Calculated properties

When orthorhombic Sc2HfCo2 (Cmmm) is calculated with DFT-r2SCAN, the average atomic basin volume of scandium from Bader analysis is 17.0 Å^3, the average atomic basin volume of hafnium from Bader analysis is 13.8 Å^3 and the average atomic basin volume of cobalt from Bader analysis is 22.0 Å^3. We ran r²SCAN+U on CsMn4O8 (C2/m) and found that its average atomic basin volume of cesium from Bader analysis is 37.3 Å^3, its average atomic basin volume of manganese from Bader analysis is 7.1 Å^3 and its average atomic basin volume of oxygen from Bader analysis is 14.1 Å^3. We ran DFT-r2SCAN on monoclinic NdCuSe2 (P21/c) and found that its average atomic basin volume of neodymium from Bader analysis is 19.4 Å^3, its average atomic basin volume of copper from Bader analysis is 14.1 Å^3 and its average atomic basin volume of selenium from Bader analysis is 28.2 Å^3. When NiCu2Zn9 (P-1) is calculated with DFT-r2SCAN, the average atomic basin volume of nickel from Bader analysis is 13.2 Å^3, the average atomic basin volume of copper from Bader analysis is 13.0 Å^3 and the average atomic basin volume of zinc from Bader analysis is 12.9 Å^3. We ran DFT-r2SCAN on trigonal TlGa2F9 (P321) and found that its average atomic basin volume of thallium from Bader analysis is 15.4 Å^3, its average atomic basin volume of gallium from Bader analysis is 6.4 Å^3 and its average atomic basin volume of fluorine from Bader analysis is 13.8 Å^3. When tetragonal TiFeCo2 (P4/mmm) is calculated with DFT-r2SCAN, the average atomic basin volume of titanium from Bader analysis is 9.4 Å^3, the average atomic basin volume of iron from Bader analysis is 11.9 Å^3 and the average atomic basin volume of cobalt from Bader analysis is 14.0 Å^3. We ran DFT-r2SCAN on monoclinic Zr3Co4As4 (Pm) and found that its average atomic basin volume of zirconium from Bader analysis is 13.8 Å^3, its average atomic basin volume of cobalt from Bader analysis is 13.1 Å^3 and its average atomic basin volume of arsenic from Bader analysis is 20.7 Å^3. We ran DFT-r2SCAN on orthorhombic MgCu5Al7 (Imm2) and found that its average atomic basin volume of magnesium from Bader analysis is 6.3 Å^3, its average atomic basin volume of copper from Bader analysis is 18.6 Å^3 and its average atomic basin volume of aluminum from Bader analysis is 12.4 Å^3. We ran DFT-r2SCAN on tetragonal Ti4CrSi3 (I4/mcm) and found that its average atomic basin volume of titanium from Bader analysis is 10.9 Å^3, its average atomic basin volume of chromium from Bader analysis is 12.5 Å^3 and its average atomic basin volume of silicon from Bader analysis is 20.1 Å^3. We ran DFT-r2SCAN on rhombohedral La3Pd4 (R-3) and found that its average atomic basin volume of lanthanum from Bader analysis is 21.8 Å^3 and its average atomic basin volume of palladium from Bader analysis is 24.8 Å^3. When hexagonal Ba5In2Al2IrO13Cl (P63/mmc) is calculated with DFT-r2SCAN, the average atomic basin volume of barium from Bader analysis is 23.5 Å^3, the average atomic basin volume of indium from Bader analysis is 11.1 Å^3, the average atomic basin volume of aluminum from Bader analysis is 3.5 Å^3, the average atomic basin volume of iridium from Bader analysis is 10.9 Å^3, the average atomic basin volume of oxygen from Bader analysis is 14.7 Å^3 and the average atomic basin volume of chlorine from Bader analysis is 28.8 Å^3. We ran DFT-r2SCAN on orthorhombic Ca2CuSi (Amm2) and found that its average atomic basin volume of calcium from Bader analysis is 16.1 Å^3, its average atomic basin volume of copper from Bader analysis is 29.5 Å^3 and its average atomic basin volume of silicon from Bader analysis is 34.8 Å^3. We ran DFT-r2SCAN on orthorhombic Cu9Ag (Pmmm) and found that its average atomic basin volume of copper from Bader analysis is 11.7 Å^3 and its average atomic basin volume of silver from Bader analysis is 15.8 Å^3. When monoclinic MgCd2I6 (C2/m) is calculated with r²SCAN+rVV10, the average atomic basin volume of magnesium from Bader analysis is 6.6 Å^3, the average atomic basin volume of cadmium from Bader analysis is 18.5 Å^3 and the average atomic basin volume of iodine from Bader analysis is 45.8 Å^3. We ran DFT-r2SCAN on tetragonal YIrGa4Al (P4/mmm) and found that its average atomic basin volume of yttrium from Bader analysis is 15.0 Å^3, its average atomic basin volume of iridium from Bader analysis is 22.7 Å^3, its average atomic basin volume of gallium from Bader analysis is 17.6 Å^3 and its average atomic basin volume of aluminum from Bader analysis is 18.8 Å^3. We ran r²SCAN+U on monoclinic Li4MnSbO6 (C2) and found that its average atomic basin volume of lithium from Bader analysis is 3.0 Å^3, its average atomic basin volume of manganese from Bader analysis is 7.7 Å^3, its average atomic basin volume of antimony from Bader analysis is 8.7 Å^3 and its average atomic basin volume of oxygen from Bader analysis is 13.9 Å^3.